Simulation summary

orthorhombic Ir2In2B in Immm, orthorhombic was studied in r2SCAN meta-GGA, where its atomic volume equals 15.9 Å^3/atom.
Within AM05, tetragonal Mg2Sc2Zr in I4/mmm, tetragonal is found to have an atomic volume of 22.9 Å^3/atom.
Within BEEF-vdW, orthorhombic LaPtGe in Fdd2, orthorhombic is found to have an atomic volume of 23.6 Å^3/atom.
NbAu4 in I4/m (-0.8% uniaxial strain along [001]) was studied in r2SCAN meta-GGA, where its atomic volume equals 17.4 Å^3/atom.
Within MACE-MPA-0 (machine-learned potential), trigonal PdAu2InSb in P3m1, trigonal (remark: doubtful: it relaxed to a cell whose proportions differ from the given one's by over 8%) is found to have an atomic volume of 21.9 Å^3/atom.
SrCuSn3 in I4mm was studied in r2SCAN meta-GGA, where its atomic volume equals 25.9 Å^3/atom.
InGa6As5Sb2 in Imm2 (-2% biaxial strain in the (001) plane) was studied in HSEsol, where its atomic volume equals 24.1 Å^3/atom.
Within SevenNet-0 (machine-learned potential), monoclinic GeSi3C3Sn in Cm, monoclinic ((010) plane strained biaxially by +1%) is found to have an atomic volume of 13.9 Å^3/atom.